Carbon at the nitrogen position (C_{N}) (next to 3 Al and 3 Y) in Y2Sc2AlN5 (R3m) (6.67% C doping) was studied in DFT-LDA (remark: doubtful), where its net spin moment of the cell equals 0.921 μB.